Calculated properties

formula; space group; case; functional; result; expt.
willemite-II Si3N4; -; (001) plane strained biaxially by -2%; DFT-PBEsol; calculated direct band gap 4.127 eV; unstrained Si3N4 (c (cubic), Fd-3m): band gap = 4.8 eV
Cd2STe; P63mc; P3m1 order with 50% unlike pairs; PET-MAD-S 1.6 (machine-learned potential); energy per atom referenced to the P3m1-ordered phase with 25% unlike pairs 3.264 meV per atom; -